{"compound": "amorphous SiO2 film surface with an areal OH density of 4.1/nm²", "system": "reaction O-[C4H12NSi]* + Hf(MeCp)2Me2 → O-Hf(MeCp)2Me* + [C4H12NSi]Me (Hf(MeCp)2Me2 = dimethylbis(methylcyclopentadienyl)hafnium) at a full inhibitor layer of bis(dimethylamino)dimethylsilane (bound by SiMe2(NMe2)2 + H* → SiC4H12N* + C2H7N; 2.1 per nm²), less one molecule per cell,, simulation cell cross-section 1.45 nm²", "method": "ωB97M-V//r2SCAN+rVV10", "remark": "not checked against measurements; a higher saddle may lie on the way; from a constrained structure, not a true saddle; one patch of a glass that a learned potential made; the reference layer relaxed to a lower form; the slab has a lower form; the true top may be higher", "E_TS relative to the separated reactants [eV]": 1.83, "activation energy E_a referenced to the adsorbed state [eV]": 2.88}
{"compound": "amorphous Al2O3 film surface with an areal OH density of 7.2/nm²", "system": "reaction [C4H9O3P]H* + MoO2Cl2 → [C4H9O3P]MoOCl2(OH)* at a full inhibitor layer of butylphosphonic acid (bound by BuPO3H2 + OH* → PC4H10O3* + H2O; 5.4 per nm²), simulation cell cross-section 1.11 nm²", "method": "rev-vdW-DF2//r2SCAN+rVV10", "remark": "not checked against measurements; an unconfirmed saddle; one patch of a glass that a learned potential made; the reference layer relaxed to a lower form; the slab has a lower form", "E_TS relative to the separated reactants [eV]": 0.96, "activation energy E_a referenced to the adsorbed state [eV]": 1.27}
{"compound": "clean (110) facet of W", "system": "reaction MoCl5 → MoCl4* + Cl* at a full inhibitor layer of pyrrole (bound by pyrrole → C4H4N* + ½ H2; 4.7 per nm²), less one molecule per cell,, simulation cell cross-section 1.48 nm²", "method": "rev-vdW-DF2//r2SCAN+rVV10", "remark": "not checked against measurements; from a constrained structure, not a true saddle", "E_TS relative to the separated reactants [eV]": -1.85, "shift of the transition-state energy by the inhibitor, inhibited less uninhibited surface, each at its best site [eV]": 4.29}
{"compound": "clean (0001) facet of Ru", "system": "reaction HfCl4 → HfCl3* + Cl* at a full inhibitor layer of 2,2,6,6-tetramethyl-3,5-heptanedione (enol) (bound by Hthd → C11H19O2* + ½ H2; 1.9 per nm²), simulation cell cross-section 1.57 nm²", "method": "rev-vdW-DF2//r2SCAN+rVV10", "remark": "not checked against measurements; a higher saddle may lie on the way; other bonds change too; the inhibitors move aside, over an unknown barrier", "E_TS relative to the separated reactants [eV]": -1.94, "shift of the transition-state energy by the inhibitor, inhibited less uninhibited surface, each at its best site [eV]": 0.38}
{"compound": "amorphous HfO2 film surface with an areal OH density of 6.7/nm²", "system": "reaction [C6H5S]* + Hf(NMe2)4 → NMe2* + [C6H5S]Hf(NMe2)3 (Hf(NMe2)4 = tetrakis(dimethylamido)hafnium) at a full inhibitor layer of benzenethiol (bound by PhSH + OH* → C6H5S* + H2O; 4.2 per nm²), simulation cell cross-section 1.19 nm²", "method": "optB88-vdW//r2SCAN+rVV10", "remark": "not checked against measurements; from a constrained structure, not a true saddle; one patch of a glass that a learned potential made", "E_TS relative to the separated reactants [eV]": 1.35, "activation energy E_a referenced to the adsorbed state [eV]": 2.35}
{"compound": "amorphous Si3N4 film surface with NH2 and NH site densities of 4.3 and 4.3 nm⁻², respectively", "system": "reaction N-H* + Hf(NEtMe)4 → N-Hf(NEtMe)3* + HNEtMe (Hf(NEtMe)4 = tetrakis(ethylmethylamido)hafnium) at a full inhibitor layer of acetic acid (bound by AcOH + NH2* → C2H3O2* + NH3; 4.3 per nm²), less one molecule per cell,, simulation cell cross-section 1.16 nm²", "method": "HSE06-D3(BJ)//r2SCAN+rVV10", "remark": "not checked against measurements; its edge-sharing tetrahedra may be unusually reactive; one patch of a glass that a learned potential made; the slab has a lower form", "E_TS relative to the separated reactants [eV]": 0.23, "shift of the transition-state energy by the inhibitor, inhibited less uninhibited surface, each at its best site [eV]": 1.13, "reaction energy from the separated reactants to the adsorbed products [eV]": 0.10, "reaction energy to the fully separated products, referenced to the separated reactants [eV]": 0.06}